Calculated properties

| compound | symmetry | functional | result |
|---|---|---|---|
| UPtAl | P-62m | DFT (r2SCAN) | EFG asymmetry (Al) 0.28 |
| CrAsF | C2/m | r2SCAN+rVV10 | theoretical E<sub>gap</sub> 0.00 eV |
| VMo3Cr4 | Pmmm | DFT (r2SCAN) | average spin moment per V atom including induced moments 0.85 μ_B |
| YIr<sub>3</sub>Zn<sub>2</sub> | P6/mmm | DFT (r2SCAN) | zz component of the Ir electric-field-gradient tensor in its principal axis system -25.8 ×10²¹ V/m²; EFG asymmetry (Ir) 0.45; Ir NQCC (absolute value) 509 MHz; highest ν<sub>NQR</sub>(Ir) 263 MHz |
| BaAg2GeSe2S2 | C2 | r2SCAN+rVV10 | rms vibrational amplitude of S in the a direction at 298 K 0.122 Å; rms displacement of S along the b axis at 298 K 0.112 Å; rms vibrational amplitude of sulfur in the c direction at 298 K 0.108 Å |
| Nb6InSb | Pm-3 | DFT (r2SCAN) | lowest-energy plasmon 19.18 eV |
| TiGeTe6 | C2/m | HSE06 + spin-orbit coupling | S<sub>undoped</sub>(600 K) with DOS scattering -57 uV/K; S<sub>undoped</sub>(900 K) with DOS scattering 25 uV/K |
| Zr<sub>3</sub>RhPdAuZn<sub>3</sub> | P-6 | DFT (r2SCAN) | zz component of the Au electric-field-gradient tensor in its principal axis system 18.7 ×10²¹ V/m²; EFG asymmetry (Au) 0.00 |